[MACE-MPA-0 (machine-learned potential)] RuZrGe2Si2 (space group C2), -2% uniaxial deformation along [010]: V/N = 15.5 Å^3/atom
[PBEsol] YScSi2O7 (space group C2): V/N = 12.1 Å^3/atom
[PBE+U] Cr4CaBa3O12 (space group P1): a = 5.589 angstrom, b-axis length = 5.603 angstrom, unit cell dimension c = 7.872 angstrom
[Stillinger-Weber (force field)] Zn2SeTe (space group R3m), +1.5% biaxial (0001) strain at constant perpendicular cell length: E(ε) − E(0) = 6.441 meV/atom, average in-plane stress (σxx + σyy)/2 (tensile > 0) = 2.542 GPa
[MEAM (force field)] L12 FePd3 (space group Pm-3m), +2.4% equibiaxial strain in (001): V/N = 14.4 Å^3/atom
[TPSS] RuTiBa2O6 (space group P4/mmm): net magnetic moment μ = 0.11 μB per atom
[PBE] MgCdTe2 (space group P3m1): crystal density = 4.631 g/cc, mean NN distance = 2.829 angstrom, a = 4.633 angstrom, unit cell dimension c = 7.561 angstrom, mean distance between the magnesium site and the 4 closest atoms = 2.821 angstrom
[r2SCAN] Al4Ni3Co (space group Im-3m): net magnetic moment μ = 0.19 μB per atom
[PBE] Ga3PAs2 (space group P3m1): calculated Eg^dir = 0.831 eV
[r2SCAN+rVV10] tungsten trisulfide (space group P-421m) (remark: doubtful: it includes the strain energy of another functional's geometry): energy relative to the P4/nmm phase = -149.8 meV/atom
[PBE] V2MnCuTe7 (space group C2) (remark: doubtful: it includes the strain energy of another functional's geometry): enthalpy of formation = 0.02 eV/atom
[r2SCAN] Ga5AlN6 (space group R3), -2.4% biaxial strain in the (0001) plane, other dimensions held (remark: doubtful: two programs disagree under PBEsol): E(ε) − E(0) = 21.92 meV/atom